Calculated properties

Compound & Symmetry & Method & States at the Fermi level [per eV per atom] \\
\hline
MgZrPt6 & P4/mmm & r²SCAN & 0.68 \\
Ca2Mg4Zn3 & C2/m & r²SCAN & 0.38 \\